Sr₂Mn₂O₄Se (No. 62) / DFT (r2SCAN) / mean phonon frequency (Sr) 131 cm-1 / mean phonon frequency (Mn) 266 cm-1 / mean phonon frequency (O) 435 cm-1 / mean phonon frequency (Se) 108 cm-1
AlMoO(PO₄)₂ (No. 130) / r2SCAN+U / mean phonon frequency (Al) 485 cm-1 / mean phonon frequency (Mo) 277 cm-1 / mean phonon frequency (P) 658 cm-1 / mean phonon frequency (O) 517 cm-1
VRh₃ (No. 221) / DFT (r2SCAN) / mean phonon frequency (V) 188 cm-1 / mean phonon frequency (Rh) 175 cm-1
wurtz-kesterite Ag₂FeSiS₄ / DFT (r2SCAN) / mean phonon frequency (Ag) 69 cm-1 / mean phonon frequency (Fe) 168 cm-1 / mean phonon frequency (Si) 378 cm-1 / mean phonon frequency (S) 261 cm-1
RbDy(SO₄)₂ (rubidium dysprosium double sulfate) (No. 52) / DFT (r2SCAN) / mean phonon frequency (Rb) 76 cm-1 / mean phonon frequency (Dy) 127 cm-1 / mean phonon frequency (S) 689 cm-1 / mean phonon frequency (O) 518 cm-1
GaBr₂ (digallium tetrabromide) (No. 52) / r2SCAN+rVV10 / mean phonon frequency (Ga) 122 cm-1 / mean phonon frequency (Br) 100 cm-1
MgFeIrO6 (P-31c) / r2SCAN+U / mean phonon frequency (Mg) 342 cm-1 / mean phonon frequency (Fe) 195 cm-1 / mean phonon frequency (Ir) 202 cm-1 / mean phonon frequency (O) 447 cm-1
Cs₂LiY(BH₄)₆ (No. 202) / DFT (r2SCAN) / mean phonon frequency (Cs) 42 cm-1 / mean phonon frequency (Li) 130 cm-1 / mean phonon frequency (Y) 148 cm-1 / mean phonon frequency (B) 571 cm-1 / mean phonon frequency (H) 1320 cm-1
NiZrTeO₆ (No. 163) / r2SCAN+U / mean phonon frequency (Ni) 165 cm-1 / mean phonon frequency (Zr) 207 cm-1 / mean phonon frequency (Te) 252 cm-1 / mean phonon frequency (O) 462 cm-1
Au₂Ga₂Se₃S (No. 5) / DFT (r2SCAN) / mean phonon frequency (Au) 67 cm-1 / mean phonon frequency (Ga) 165 cm-1 / mean phonon frequency (Se) 152 cm-1 / mean phonon frequency (S) 276 cm-1
MgAl10O16 (R3m) / DFT (r2SCAN) / mean phonon frequency (Mg) 381 cm-1 / mean phonon frequency (Al) 444 cm-1 / mean phonon frequency (O) 530 cm-1
Li₃AlBi₂ (No. 72) / DFT (r2SCAN) / mean phonon frequency 173 cm-1 / Debye temperature of the mean phonon frequency 331 K / widest phonon gap 76 cm-1 / zero point energy 32.1 meV/atom / isochoric specific heat at 298 K 0.298 J/(g K)
alpha-sodium disulphide (No. 189) / DFT (r2SCAN) / mean phonon frequency (Na) 159 cm-1 / mean phonon frequency (S) 194 cm-1
MgZnSi2P4 (I-4) / DFT (r2SCAN) / mean phonon frequency (Mg) 265 cm-1 / mean phonon frequency (Zn) 142 cm-1 / mean phonon frequency (Si) 353 cm-1 / mean phonon frequency (P) 305 cm-1
BaCuScS3 (Cmcm) / DFT (r2SCAN) / mean phonon frequency (Ba) 86 cm-1 / mean phonon frequency (Cu) 127 cm-1 / mean phonon frequency (Sc) 194 cm-1 / mean phonon frequency (S) 236 cm-1
K₂C₃O₃N₃H (dipotassium hydrogen cyanurate) (No. 63) / DFT (r2SCAN) / mean phonon frequency (K) 117 cm-1 / mean phonon frequency (C) 982 cm-1 / mean phonon frequency (O) 489 cm-1 / mean phonon frequency (N) 710 cm-1 / mean phonon frequency (H) 1764 cm-1
FeIr₃ (No. 221) / DFT (r2SCAN) / mean phonon frequency (Fe) 197 cm-1 / mean phonon frequency (Ir) 131 cm-1
MnNbO3 (P-1) / r2SCAN+U / mean phonon frequency (Mn) 186 cm-1 / mean phonon frequency (Nb) 247 cm-1 / mean phonon frequency (O) 422 cm-1
RbAs (No. 19) / r2SCAN+rVV10 / mean phonon frequency (Rb) 72 cm-1 / mean phonon frequency (As) 132 cm-1
L12 Ni₃Ge (No. 221) / DFT (r2SCAN) / mean phonon frequency (Ni) 200 cm-1 / mean phonon frequency (Ge) 174 cm-1
Tl₂Zr₃OF₁₂ (No. 166) / DFT (r2SCAN) / mean phonon frequency (Tl) 46 cm-1 / mean phonon frequency (Zr) 243 cm-1 / mean phonon frequency (O) 495 cm-1 / mean phonon frequency (F) 296 cm-1
KAuO (No. 139) / DFT (r2SCAN) / mean phonon frequency (K) 132 cm-1 / mean phonon frequency (Au) 94 cm-1 / mean phonon frequency (O) 415 cm-1
MgCoGe₂O₆ (No. 2) / r2SCAN+U / mean phonon frequency (Mg) 311 cm-1 / mean phonon frequency (Co) 213 cm-1 / mean phonon frequency (Ge) 297 cm-1 / mean phonon frequency (O) 482 cm-1
tavorite-type lithium cobalt fluorosulfate / r2SCAN+U / mean phonon frequency (Li) 364 cm-1 / mean phonon frequency (Co) 206 cm-1 / mean phonon frequency (S) 688 cm-1 / mean phonon frequency (O) 516 cm-1 / mean phonon frequency (F) 306 cm-1